According to r²SCAN, CaEuO$_7$P$_2$ [P$\bar{1}$, No. 2] has an electron mass (at 22° from [01−1]) of 0.51 m_e, an electron mass (at 19° from c) of 0.55 m_e and an electron mass (at 18° from the normal to the bc plane) of 0.60 m_e.

At the r²SCAN+rVV10 level, C$_{10}$H$_{10}$CrO$_5$S [P$\bar{1}$, No. 2] shows an electron mass (at 30° from [101]) of 21 m_e and an electron mass (at 21° from [10−1]) of 25 m_e.

At the r²SCAN+U+rVV10 level, ordered CrBr$_{0.5}$Cl$_{1.5}$ [Pm, No. 6] shows an electron mass (along b) of 1.0 m_e and an electron mass (along c) of 1.7 m_e.

According to r²SCAN+U+rVV10, RbTiCl4 [C2/c] has an electron mass (at 2° from c) of 2.2 m_e, an electron mass (along b) of 13 m_e and an electron mass (at 2° from the normal to the bc plane) of 24 m_e.

According to r²SCAN, Ca$_5$N$_5$Nb [Pbcm, No. 57] has an electron mass (along b) of 0.40 m_e, an electron mass (along c) of 0.42 m_e and an electron mass (along a) of 0.58 m_e.

According to r²SCAN+U, Nb$_2$O$_6$V [P4$_2$/mnm, No. 136] has an electron mass (in the ab plane) of 6.7 m_e and an electron mass (along c) of 1.0 m_e.

According to r²SCAN+rVV10, C$_{15}$H$_{17}$N$_3$O$_3$S [P$\bar{1}$, No. 2] has an electron mass (at 7° from a) of 5.9 m_e, an electron mass (at 16° from the normal to the ac plane) of 30 m_e and an electron mass (at 14° from the normal to the ab plane) of 47 m_e.

At the r²SCAN+rVV10 level, Cs4Pm3HoS8 [R-3m] shows an electron mass (in the ab plane) of 0.48 m_e and an electron mass (along c) of 0.61 m_e.

At the r²SCAN+rVV10 level, BiP$_2$RbS$_6$ [P2$_1$, No. 4] shows an electron mass (along b) of 2.4 m_e, an electron mass (at 9° from the normal to the bc plane) of 7.8 m_e and an electron mass (at 9° from c) of 21 m_e.

According to r²SCAN+rVV10, PuRbSe$_3$Tl [P2$_1$/m, No. 11] has an electron mass (along [101]) of 5.3 m_e and an electron mass (along b) of 8.4 m_e.

According to r²SCAN+rVV10, Cs4Ge3Br10 [I4/mmm] has an electron mass (in the ab plane) of 0.16 m_e and an electron mass (along c) of 17 m_e.

At the r²SCAN+rVV10 level, C$_8$H$_{10}$F$_3$N$_3$O$_3$ [P$\bar{1}$, No. 2] shows an electron mass (at 5° from a) of 3.3 m_e, an electron mass (at 9° from b) of 8.6 m_e and an electron mass (at 8° from the normal to the ab plane) of 48 m_e.

According to r²SCAN+rVV10, BaSr$_5$Te$_6$ [C2/m, No. 12] has an electron mass (along [10−1]) of 0.36 m_e, an electron mass (along [101]) of 0.37 m_e and an electron mass (along b) of 0.37 m_e.

According to r²SCAN+rVV10, C$_{16}$H$_{12}$Cl$_4$N$_2$O$_2$ [C2/c, No. 15] has an electron mass (at 8° from the normal to the ab plane) of 1.5 m_e, an electron mass (at 8° from a) of 2.2 m_e and an electron mass (along b) of 2.4 m_e.

At the r²SCAN+rVV10 level, Cl$_5$In$_2$MgRb [Immm, No. 71] shows an electron mass (along c) of 1.2 m_e, an electron mass (along a) of 1.3 m_e and an electron mass (along b) of 1.3 m_e.

According to r²SCAN, Cd$_2$F$_8$Si [C2/m, No. 12] has an electron mass (at 20° from the normal to the ab plane) of 0.51 m_e, an electron mass (at 4° from [10−1]) of 0.52 m_e and an electron mass (along b) of 0.57 m_e.